With HSE06, we obtain for oxygen-vacancy–hydrogen complex near the interface of an amorphous HfO2 film on amorphous Al2O3 (depth in a-Al2O3 = 0.1 Å, relative to interface 1) (remark: one site in one model; the defect moves or rebonds away from this site; a lower structure may be missing; the passivant doesn't stay bonded at the defect; not checked against measurements) a binding energy (positive if bound) relative to interstitial H 5.8 Å into the amorphous HfO2 (Fermi level at the VBM of amorphous HfO2) of -0.40 eV.